Simulation summary

Bi3YO4Se2 (space group Amm2, no. 38), ε_biax = +1% in the (001) plane by r2SCAN (remark: without LO-TO splitting) => highest Γ-point phonon frequency 512 1/cm
Mn6SiGe2 (space group P-62m) by HSE06 (remark: doubtful; without LO-TO splitting) => highest Γ-point phonon frequency 388 1/cm